DFT results

| compound | space group | system | method | remark | Debye temperature Θ_D from the average sound velocity [K] | expt. |
|---|---|---|---|---|---|---|
| Ag2HgBr2I2 | P1 | - | HSE06 | - | 94.58 | - |
| monoclinic RbIn2GaI4 | #10 | - | PBEsol | - | 118.8 | - |
| tetragonal TiAg | #123 | - | rev-vdW-DF2 | - | 286.6 | - |
| tetragonal Li | #139 | - | HSE06 | - | 368.4 | Li (phase not stated): Debye temperature = 344 K (low temperature limit) |
| orthorhombic YbCl2 | #58 | using the YbBr2 cell parameters | PBEsol | - | 179.9 | - |
| monoclinic Ti2HfMoC4 | #12 | - | r2SCAN | - | 744.3 | - |
| rhombohedral ZnCd3TeSe3 | #160 | - | PBEsol | - | 190.5 | - |
| rhombohedral AmAs | #166 | - | PBEsol | not the ground state | 223.4 | - |
| V5In | Cmmm | - | PBEsol | - | 443.3 | - |
| hexagonal PbSi4O9 | #188 | - | PBEsol | - | 497.7 | - |
| monoclinic Ag3Rh3Cu6Al4 | #8 | - | r2SCAN | - | 341.1 | - |
| monoclinic Au3Ag4In2 | #12 | - | r2SCAN | - | 171.6 | - |
| cubic CuIr7 | #225 | - | SevenNet-0 (machine-learned potential) | - | 241.4 | - |
| orthorhombic B4N3P | #38 | - | GFN1-xTB (tight binding) | - | 1421 | - |
| tetragonal PtAg3 | #139 | - | HSE06 | - | 225.7 | - |
| orthorhombic Nb4Cu3Rh | #47 | - | PBEsol | - | 351.3 | - |
| orthorhombic In4GaP3As2 | #44 | - | PET-OMat-S (machine-learned potential) | - | 280.6 | - |
| tetragonal BaCa3Mg4Sb4H4 | #107 | - | r2SCAN | - | 291.3 | - |
| TiNbCo5Pt | Pmm2 | - | r2SCAN | - | 528.2 | - |
| trigonal RaMgSbH | #156 | using the RaMgAsH cell parameters | PBEsol | - | 248.4 | - |
| orthorhombic AlTaO4 | #63 | - | r2SCAN | - | 421.3 | - |
| orthorhombic Ga5NP4 | #44 | - | PET-OMat-S (machine-learned potential) | - | 443.2 | - |
| monoclinic Ge3Sn2SiN8 | #6 | - | PET-MAD-S 1.6 (machine-learned potential) | - | 475.5 | - |
| monoclinic La2Zr2O7 | #12 | - | r2SCAN | - | 279.6 | - |